Calculated properties

Crystal & System & Functional & Remark & Distance from Cl to the nearest surface Mo atom [Å] & Maximum bond length r$_{max}$(Cl–Mo_surf) [Å] & Height h above the top non-H atom of the adsorbate-free slab [Å] \\
\hline
bare Mo(110) surface & Cl atom (bonded to 3 Mo of the surface; one of 2 alike) of reacted TaCl5 (split into Cl3Ta (on Mo) and 2 × Cl (on Mo)), surface coverage 0.89 nm⁻² & r2SCAN+rVV10 & other products may be lower & 2.52 & 2.55 & 1.9 \\